Computed values

With SevenNet-0 (machine-learned potential), we obtain for an O_N center (site 2 of 4) in Zr4HfCN4 [I4mm, #107] (1 in 20) a ΔE_sub of -1.54 eV.
Calculations on an As_Se center in a sheet of Th2S2SeH2 (1 in 4) with HSE06 (remark: doubtful: it includes the strain energy of another functional's geometry) yield a ΔE_sub of 2.77 eV.
With HSE06, we obtain for a Ga_B center (site 2 of 2) in Al2B3N5 [Imm2, #44] (1 in 15) (remark: doubtful: it includes the strain energy of another functional's geometry) a ΔE_sub of 1.65 eV.
With r2SCAN, we obtain for an Ag_Cu center in CuNi4La [F-43m, #216] (1 in 4) a ΔE_sub of -0.16 eV.
With r²SCAN+D3(BJ), we obtain for a Mo_Hf center in OII-HfO2 (1 in 8) a ΔE_sub of 6.20 eV.
With r²SCAN+SOC, we obtain for Ba substituting for La (14-fold site) in La3GaAl3 [P-1] (1 in 12) (remark: doubtful: the cells may differ in a second way, such as a distortion that only some of them made, so their differences needn't come from the stated change) a ΔE_sub of 0.81 eV.
With N12, we obtain for In substituting for Ga in V3Ga2C [P4132] (1 in 8) (remark: doubtful: it includes the strain energy of another functional's geometry) a ΔE_sub of 1.58 eV.
Calculations on a Si_Ga center (next to 4 Cu, 4 Ga and 2 Pd) in Ga8Cu3Pd2 [Cmmm, #65] (1 in 16) with PET-OMat-S (machine-learned potential) yield a ΔE_sub of 0.33 eV.
With r²SCAN+rVV10, we obtain for a Zn_Ni center in Ni3Mg2As [R-3m, #166] (1 in 12) a ΔE_sub of 0.48 eV.
Calculations on a Mn_Fe center in IrFeHf2 [Fm-3m, #225] (1 in 8) with PBEsol yield a ΔE_sub of 0.11 eV.
With MACE-MPA-0 (machine-learned potential), we obtain for a Sb_Te center in Sn2STe [Pmc21, #26] (1 in 8) (remark: doubtful: it relaxed to a cell whose proportions differ from the given one's by over 8%) a ΔE_sub of 0.69 eV.
Calculations on Ir substituting for Bi (site 2 of 2) in GeBi4Te7 [P-3m1] (1 in 12) with rVV10 yield a ΔE_sub of 1.07 eV.
With vdW-DF2, we obtain for an Ir_Ru center in Co2RuHfB [P2/m, #10] (1 in 6) (remark: doubtful: it includes the strain energy of another functional's geometry) a ΔE_sub of -0.25 eV.
Calculations on a P_C center (site 3 of 3) in Sn3Si4C3 [P1, #1] (1 in 9) with PBEsol yield a ΔE_sub of -0.84 eV.
With LDA, we obtain for S substituting for Te (site 1 of 3) in HgZn3Te4 [Pmn21] (1 in 16) (remark: doubtful: it includes the strain energy of another functional's geometry) a ΔE_sub of -0.49 eV.
With MACE-MPA-0 (machine-learned potential), we obtain for an Al_Ga center in Sn2GaAu2 [Cmc21, #36] (1 in 6) a ΔE_sub of -0.11 eV.
Calculations on a N_O center (site 2 of 6) in Ti4La3SrO12 [Pmm2, #25] (1 in 24) with PBEsol yield a ΔE_sub of 2.44 eV.
With BLYP, we obtain for a C_B center in NiCr2B2 [P4/mbm, #127] (1 in 16) (remark: doubtful: it includes the strain energy of another functional's geometry) a ΔE_sub of 1.20 eV.
With PBEsol, we obtain for a Fe_In center in InPd3 [Pm-3m, #221] (1 in 8) a ΔE_sub of 1.54 eV.
With HSE06, we obtain for Se substituting for Sb (site 1 of 2) in In3GaSb4 [C2] (1 in 12) (remark: doubtful: it includes the strain energy of another functional's geometry) a ΔE_sub of -0.55 eV.
With PBEsol, we obtain for a Bi_Se center (site 1 of 2) in ZnBeSe2 [Pna21, #33] (1 in 16) a ΔE_sub of 3.50 eV.
Calculations on a Pd_Pt center (site 1 of 2) in Pt3Rh [P4/mmm, #123] (under +2.4% of biaxial strain in the (001) plane, 1 in 24) with PET-OMat-S (machine-learned potential) yield a ΔE_sub of 0.01 eV.
Calculations on Rh substituting for Co in CoPt3 [Pm-3m] (1 in 8) with SevenNet-l3i5 (machine-learned potential) yield a ΔE_sub of 0.23 eV.
With BEEF-vdW, we obtain for a Bi_Hg center in HgCu2SiSTe3 [Cm, #8] (1 in 4) (remark: doubtful) a ΔE_sub of 0.42 eV.